Simulation summary

compound; case; method; remark; dTS(Al-O), breaking bond [Å]; ν_imag of the transition state (magnitude, slab frozen) [cm^-1]; total net Bader charge of the adsorbed species in the TS geometry [e]; ΔZPE‡ (forward) [eV]
surface reaction in which adsorbed Al(hfac) on Rh(100) splits into Al* and hfac*; hfac: hexafluoroacetylacetonate; rev-vdW-DF2; a lower path, on which other bonds change too, may exist; 3.49; 95; 0.02; -0.02
Al(CH3O)(CH3)2* → Al(CH3)2* + CH3O* on aluminum-terminated D0₂₃-phase ZrAl3(110); -; rev-vdW-DF2; -; 2.27; 37; -0.79; -0.03